Computed values

crystal & theory & remark & single-path rate of adatom descent at the step via atomic exchange at 25 °C [s⁻¹] & single-path rate of adatom descent at the step via atomic exchange at 100 °C [s⁻¹] & single-path rate of adatom descent at the step via atomic exchange at 250 °C [s⁻¹] & single-path rate of adatom descent at the step via atomic exchange at 400 °C [s⁻¹] \\
\hline
a single Ti adatom at a B step (with a triangular microfacet) of Ti(0001) & transition-state theory on r2SCAN+rVV10 with PBEsol's prefactor & this method missed its lab check on barriers; functionals disagree on its spin; the prefactor is assumed, and may be tenfold off & 16000 & 620000 & 4.1e+07 & 4.2e+08 \\